Simulation summary

DFT (PBE) gives monoclinic Fe1 Ni1 O2 [C2/m, monoclinic] (+2% (100) biaxial strain, out-of-plane dimension fixed) (remark: doubtful) a density of states within about 0.4 eV of the Fermi level of 0.737 states/eV per atom.